Computed values

TiNbRu4Al2 (space group P4/mmm) | WC | average DOS within approximately ±0.2 eV of the Fermi level: 0.624 states/eV per atom
In4N2PSb (space group Cm), +1% biaxial strain in the (001) plane | r²SCAN+SOC | average DOS within approximately ±0.2 eV of the Fermi level: 0.175 states/eV per atom
CaAgAs (space group P63/mmc), +2% uniaxial strain along [11-20] | r²SCAN | strain energy per atom: 2.717 meV per atom | uniaxial stress σ (positive in tension): 1.967 GPa
Mo2S3Se, sheet, +2.4% biaxial strain in its plane | PET-OMat-S (machine-learned potential) | strain energy per atom: 15.68 meV per atom | average in-plane stress σ_2D (+ tensile, − compressive): 3.358 N/m
Hf2N2O (space group Cc) | PET-OMAD-S (machine-learned potential) | average volume per atom: 12 A^3/atom
Ni2HfSnO6 (space group R3) | LDA+U | maximum local spin moment: 1.780 Bohr magnetons
Mg3CdO4 (space group Pm-3m), on the lattice of Mg3NiO4 | HSE06 | calculated band gap: 3.3 eV
rock-salt CsBr | PBEsol | calculated density: 3.805 g/cm³ | average nearest-neighbor distance: 3.594 Å | lattice constant a: 7.189 Å | mean Br-site bond distance (CN = 6): 3.594 Å; vs experiment: a = 7.23 Å (β, rock-salt); CsBr (Pm-3m): density 4.43 g/cm³ (298 K)
NaLaTi2O6 (space group Amm2) | PBE | average volume per atom: 12 A^3/atom
Cs3V2O2F7 (space group C2/c) | r²SCAN | maximum local spin moment: 1.060 Bohr magnetons
α-TiNBr, -4.5% uniaxial strain along [001] | MACE-MPA-0+D3(BJ) (machine-learned potential) (remark: without LO-TO splitting) | maximum zone-center phonon frequency (no LO-TO splitting): 578 cm^-1
cubic HfO2 (space group Fm-3m) | PBE (remark: doubtful: it includes the strain energy of another functional's geometry) | E_f: -3.5 eV per atom; vs experiment: HfO2 (monoclinic, P21/c): formation enthalpy -1144.7 kJ/mol (298 K)